Simulation summary

compound & symmetry & system & functional & remark & result & experiment \\
\hline
FePt2Ni & P4/mmm & (110) surface, 3.8 Å film & DFT-LDA & - & D(E) averaged from about 0.2 eV below to about 0.2 eV above EF 1.499 states/eV per atom; degree of spin polarisation around EF -64.09 %; maximum local spin moment 3.196 μB & - \\
CuPt-ordered In0.5Ga0.5Sb & R3m & - & AM05 & doubtful: it includes the strain energy of another functional's geometry & formation energy from the elements -0.09 eV/atom & - \\
Ga3ScAl2N6 & P31m & - & DFT (PBEsol) & - & formation energy from the elements -1.09 eV/atom & - \\
LaBiOSe2(100) slab & P4/nmm & thickness t = 8.2 Å & HSE06@PBE & - & VBM depth below vacuum 5.55 eV & - \\
Al5PSbAs3 & Cm & - & DFT (PBEsol) & - & formation energy from the elements -0.38 eV/atom & - \\
C14 TaCo2(10-10) slab & P63/mmc & thickness t = 4.1 Å & DFT (PBE) & - & mean nearest-neighbour distance 2.418 Å; vertical distance between the film's topmost and bottommost nuclei 2.796 Å; closest atom–atom distance 2.305 Å & - \\
scheelite-type BaWO4(001) slab & - & thickness t = 9.7 Å & DFT (PBE) & - & specific surface energy 0.34 J m-2 & - \\
CsCl-type CsH & Pm-3m & - & DFT (PBE) & - & calculated minimum direct band gap 2.739 eV & CsH (Fm-3m): band gap 4.4 eV (at zero pressure) \\
MoReS4 & Pmmn & two-dimensional crystal, 1 layer thick & rev-vdW-DF2 & - & work function Φ 4.50 eV & - \\
Ni2Cu3(001) slab & C2/m & thickness t = 10.6 Å & DFT (PBEsol) & - & mean nearest-neighbour distance 2.416 Å; vertical distance between the film's topmost and bottommost nuclei 9.320 Å; closest atom–atom distance 2.387 Å & - \\
ordered Rb0.5K0.5Cl(11-20) slab & R-3m & thickness t = 6.8 Å & DFT (PBEsol) & - & calculated minimum direct band gap 4.113 eV & - \\
Ga2AlP3(100) slab & Imm2 & thickness t = 7.7 Å & DFT-LDA & - & VBM depth below vacuum 5.68 eV & - \\
VW2Ge3Si3 & Cm & Al-on-Si substitution (next to 2 Ge, 3 Si, 2 V and 3 W), 1 out of 9 & DFT (PBEsol) & - & lattice constant a 12.57 Å; lattice constant b 3.238 Å; length of lattice vector c 8.031 Å; average bond length at the dopant site (10 nearest neighbors) 2.657 Å; per-atom volume change ΔV/V0 0.674 % & - \\
Ru2CoCuAl8 & P4/mmm & - & DFT (PBE) & - & lattice constant a 6.002 Å; length of lattice vector c 5.481 Å & - \\
TiNbCN(010) slab & C2/m & thickness t = 7.7 Å & r2SCAN meta-GGA & - & mean nearest-neighbour distance 2.076 Å; vertical distance between the film's topmost and bottommost nuclei 6.188 Å; closest atom–atom distance 2.005 Å & - \\
Ba2SrPt3Sb3(10-10) slab & R32 & thickness t = 9.1 Å & optB88-vdW & - & work function Φ 3.20 eV & - \\